Compound & Space group & Case & Functional & Result \\
\hline
Al3 Rh1 Ru2 & Cmmm & - & r2SCAN & density of electronic states g(E) within roughly 0.2 eV on either side of the Fermi level 0.609 states/eV per atom; isotropically averaged Drude plasma energy 6.357 eV; ρ × λ (directional average) 8.331 10⁻¹⁶ Ω m² \\
pseudowollastonite-type strontium metasilicate & - & (100) in-plane biaxial strain of +1.6% & HSE06 & lowest ω_opt(Γ) (< 0 if imaginary) 80.84 1/cm \\